Computed values

[PBEsol] cubic iridium [Fm-3m], step along [011] on the (100) surface, unreconstructed monatomic step, vicinal (11 -1 1) surface, terrace width 14.9 Å, Ir atom with coordination number 7 (cutoff 3.25 Å): outward displacement from the bulk site (normal to the vicinal surface) = -0.17 Å, mean change in its bond lengths from the bulk = -2.3 %, centre of its occupied d states (relative to the Fermi level) = -2.85 eV